DFT results

Sr2IrPt (space group R3m) / DFT (r2SCAN) / electronic density of states near the Fermi level (within about 0.4 eV): 0.811 states/eV per atom